1. C12H12Br2CdN4O6 in No. 43: r2SCAN+rVV10 number of 4d electrons per cadmium atom in filled states 10, occupied Cd 4d band center relative to the valence band maximum -6.75 eV, number of 2p electrons per carbon atom in filled states 2.7, occupied C 2p band center relative to the valence band maximum -5.00 eV, number of 2p electrons per oxygen atom in filled states 4.4, occupied O 2p band center relative to the valence band maximum -3.26 eV
2. Sc6MgMn2 in Immm: r²SCAN number of 3d electrons per scandium atom in filled states 1.9, band center ε_3d − EF of occupied Sc states -1.03 eV, number of 3d electrons per manganese atom in filled states 5.7, band center ε_3d − EF of occupied Mn states -2.75 eV
3. Fe3AlGe in No. 166: r²SCAN number of 3d electrons per iron atom in filled states 6.8, band center ε_3d − EF of occupied Fe states -2.60 eV, number of 3p electrons per aluminum atom in filled states 2.3, band center ε_3p − EF of occupied Al states -3.46 eV, number of 4s electrons per germanium atom in filled states 1.5, band center ε_4s − EF of occupied Ge states -8.95 eV
4. Fr2PaAt6 in No. 225: r2SCAN+rVV10 number of 6d electrons per protactinium atom in filled states 2.4, occupied Pa 6d band center relative to the valence band maximum -3.72 eV, number of 5f electrons per protactinium atom in filled states 1.9, occupied Pa 5f band center relative to the valence band maximum -0.77 eV, number of 6p electrons per astatine atom in filled states 5.3, occupied At 6p band center relative to the valence band maximum -2.40 eV
5. SrLaCuAlO5 in Pbcm: r2SCAN+U number of 5d electrons per lanthanum atom in filled states 1.2, occupied La 5d band center relative to the valence band maximum -3.04 eV, number of 4f electrons per lanthanum atom in filled states 0.2, occupied La 4f band center relative to the valence band maximum -2.13 eV, number of 3d electrons per copper atom in filled states 9.2, occupied Cu 3d band center relative to the valence band maximum -3.63 eV
6. La3PdGa3 in No. 12: r²SCAN number of 5d electrons per lanthanum atom in filled states 2.0, band center ε_5d − EF of occupied La states -1.73 eV, number of 4f electrons per lanthanum atom in filled states 0.1, band center ε_4f − EF of occupied La states -1.19 eV, number of 4d electrons per palladium atom in filled states 9.2, band center ε_4d − EF of occupied Pd states -3.14 eV
7. Zr6Co2N in No. 14: r²SCAN number of 4d electrons per zirconium atom in filled states 3.0, band center ε_4d − EF of occupied Zr states -1.90 eV, number of 3d electrons per cobalt atom in filled states 7.9, band center ε_3d − EF of occupied Co states -2.02 eV, number of 2p electrons per nitrogen atom in filled states 4.1, band center ε_2p − EF of occupied N states -4.83 eV
8. Y5Zn2Sb in No. 140: r²SCAN number of 5p electrons per antimony atom in filled states 3.9, band center ε_5p − EF of occupied Sb states -3.22 eV
9. Cs3Cu3P2 in No. 166: r2SCAN+rVV10 number of 5p electrons per cesium atom in filled states 6.0, occupied Cs 5p band center relative to the valence band maximum -9.53 eV, number of 3d electrons per copper atom in filled states 9.8, occupied Cu 3d band center relative to the valence band maximum -2.01 eV, number of 3p electrons per phosphorus atom in filled states 4.5, occupied P 3p band center relative to the valence band maximum -2.02 eV
10. lanthanum rhodate in No. 74: r²SCAN number of 2p electrons per oxygen atom in filled states 4.8, occupied O 2p band center relative to the valence band maximum -4.11 eV
11. La5Bi2Sb2 in No. 64: r2SCAN+rVV10 number of 5d electrons per lanthanum atom in filled states 2.1, band center ε_5d − EF of occupied La states -2.10 eV, number of 4f electrons per lanthanum atom in filled states 0.1, band center ε_4f − EF of occupied La states -1.73 eV, number of 6s electrons per bismuth atom in filled states 1.6, band center ε_6s − EF of occupied Bi states -10.83 eV
12. Sr2GdRuO6 in C2/m: r²SCAN number of 2p electrons per oxygen atom in filled states 5.0, occupied O 2p band center relative to the valence band maximum -2.53 eV
13. La2Ag3ZnIn4 in No. 115: r²SCAN number of 3d electrons per zinc atom in filled states 10, band center ε_3d − EF of occupied Zn states -7.38 eV, number of 5s electrons per indium atom in filled states 1.3, band center ε_5s − EF of occupied In states -5.68 eV, number of 5p electrons per indium atom in filled states 2.5, band center ε_5p − EF of occupied In states -2.29 eV
14. ScAgSn in No. 189: r²SCAN number of 3d electrons per scandium atom in filled states 1.8, band center ε_3d − EF of occupied Sc states -1.87 eV, number of 4d electrons per silver atom in filled states 9.8, band center ε_4d − EF of occupied Ag states -5.46 eV, number of 5s electrons per tin atom in filled states 1.5, band center ε_5s − EF of occupied Sn states -8.08 eV
15. Rb3Sr2PaS6 in No. 12: r2SCAN+rVV10 number of 4p electrons per rubidium atom in filled states 6.0, occupied Rb 4p band center relative to the valence band maximum -9.85 eV, number of 6d electrons per protactinium atom in filled states 2.8, number of 5f electrons per protactinium atom in filled states 1.6, occupied Pa 5f band center relative to the valence band maximum -0.62 eV, number of 3p electrons per sulfur atom in filled states 5.0
16. vanadium in No. 223: r²SCAN number of 3d electrons per vanadium atom in filled states 4.0, band center ε_3d − EF of occupied V states -1.39 eV
17. ScPd2Zn3 in No. 191: r²SCAN number of 3d electrons per scandium atom in filled states 1.8, band center ε_3d − EF of occupied Sc states -1.89 eV, number of 4d electrons per palladium atom in filled states 9.5, band center ε_4d − EF of occupied Pd states -3.40 eV, number of 3d electrons per zinc atom in filled states 10, band center ε_3d − EF of occupied Zn states -7.54 eV
18. SrBi2 in No. 11: r2SCAN+rVV10 number of 6s electrons per bismuth atom in filled states 1.9, band center ε_6s − EF of occupied Bi states -11.00 eV, number of 6p electrons per bismuth atom in filled states 3.7, band center ε_6p − EF of occupied Bi states -2.55 eV
19. SrPtAg in No. 14: r²SCAN number of 5d electrons per platinum atom in filled states 9.4, band center ε_5d − EF of occupied Pt states -2.67 eV, number of 4d electrons per silver atom in filled states 9.9, band center ε_4d − EF of occupied Ag states -4.71 eV
20. Mg6NiAg2 in P-62m: r²SCAN number of 3d electrons per nickel atom in filled states 9.2, band center ε_3d − EF of occupied Ni states -1.48 eV, number of 4d electrons per silver atom in filled states 9.9, band center ε_4d − EF of occupied Ag states -5.33 eV
21. Rh5PtGa4 in No. 123: r²SCAN number of 4p electrons per gallium atom in filled states 2.0, band center ε_4p − EF of occupied Ga states -4.72 eV
22. ytterbium rhodium silicide in No. 139: r²SCAN number of 5d electrons per ytterbium atom in filled states 1.9, band center ε_5d − EF of occupied Yb states -4.13 eV, number of 4f electrons per ytterbium atom in filled states 13.7, band center ε_4f − EF of occupied Yb states -0.51 eV, number of 4d electrons per rhodium atom in filled states 8.4, band center ε_4d − EF of occupied Rh states -3.44 eV
23. YCu2GaGe in No. 129: r²SCAN number of 4p electrons per gallium atom in filled states 2.5, band center ε_4p − EF of occupied Ga states -3.26 eV, number of 4s electrons per germanium atom in filled states 1.4, band center ε_4s − EF of occupied Ge states -9.14 eV, number of 4p electrons per germanium atom in filled states 3.4, band center ε_4p − EF of occupied Ge states -3.19 eV
24. Sc3Mg3PdAu2 in No. 189: r²SCAN number of 3d electrons per scandium atom in filled states 1.9, band center ε_3d − EF of occupied Sc states -1.74 eV, number of 4d electrons per palladium atom in filled states 9.6, band center ε_4d − EF of occupied Pd states -3.52 eV, number of 5d electrons per gold atom in filled states 9.6, band center ε_5d − EF of occupied Au states -5.29 eV